{"formula": "Rh4TiMg3", "sg": "P4/mmm, No. 123", "case": "uniaxial strain ∥ [001]: +2.4%", "xc": "r²SCAN-L", "electronic DOS in a window of about ±0.2 eV centered on the Fermi energy [states/eV per atom]": 0.393, "axial stress under uniaxial loading (tensile positive) [GPa]": 2.986}
{"formula": "BaHgP", "sg": "P63/mmc", "xc": "LDA", "electronic DOS in a window of about ±0.2 eV centered on the Fermi energy [states/eV per atom]": 0.823, "Voigt–Reuss–Hill shear modulus [GPa]": 23.54, "Hill-averaged Young's modulus [GPa]": 62.81, "elastic tensor component C11 [GPa]": 87.30, "elastic tensor component C12 [GPa]": 49.12, "elastic tensor component C13 [GPa]": 53.55}
{"formula": "ZrLa", "sg": "Pm-3m, No. 221", "case": "at the lattice parameters of LaIn", "xc": "r²SCAN+SOC", "electronic DOS in a window of about ±0.2 eV centered on the Fermi energy [states/eV per atom]": 1.603, "⟨v_F⟩ [10⁵ m/s]": 2.589}
{"formula": "GaCu2YCa", "sg": "Imm2, No. 44", "xc": "HISS", "electronic DOS in a window of about ±0.2 eV centered on the Fermi energy [states/eV per atom]": 0.279}
{"formula": "FeTlH6", "sg": "R-3, No. 148", "xc": "SCAN", "remark": "not the ground state", "electronic DOS in a window of about ±0.2 eV centered on the Fermi energy [states/eV per atom]": 0.419, "DOS spin polarization near E_F [%]": -71.88, "highest spin magnetic moment among all atomic sites [Bohr magnetons]": 2.131}
{"formula": "HgZn3MnZr", "sg": "R3m, No. 160", "case": "uniaxial strain ∥ [0001]: +1.6%", "xc": "MVS", "electronic DOS in a window of about ±0.2 eV centered on the Fermi energy [states/eV per atom]": 0.574, "DOS spin polarization near E_F [%]": -19.45, "highest spin magnetic moment among all atomic sites [Bohr magnetons]": 3.759}
{"formula": "Zr2CoPdSi2", "sg": "C2/m", "xc": "HSE06", "electronic DOS in a window of about ±0.2 eV centered on the Fermi energy [states/eV per atom]": 0.355, "Voigt–Reuss–Hill shear modulus [GPa]": 111.7, "Hill-averaged Young's modulus [GPa]": 277.9, "Poisson's ratio from the Hill-averaged bulk and shear moduli": 0.244, "aggregate compressional wave velocity V_P [km/s]": 6.748, "polycrystalline transverse sound velocity [km/s]": 3.925}
{"formula": "Cd2LaAuTe4", "sg": "P2/m", "xc": "PBEsol", "electronic DOS in a window of about ±0.2 eV centered on the Fermi energy [states/eV per atom]": 0.259}